DFT results

C [Fd-3m], W on C's site, net spin 2 μB at charge 0 and 1 μB at charge -1
functional: DD-r²SCAN
remark: such values missed their lab check
relaxation energy (charge 0, from the geometry of charge -1): 0.03 eV
Huang Rhys factor (charge 0, from the geometry of charge -1): 0.35
effective phonon energy (charge 0, along the 0/-1 configuration coordinate): 84 meV
relaxation energy (charge -1, from the geometry of charge 0): 0.03 eV
Huang Rhys factor (charge -1, from the geometry of charge 0): 0.35
effective phonon energy (charge -1, along the 0/-1 configuration coordinate): 84 meV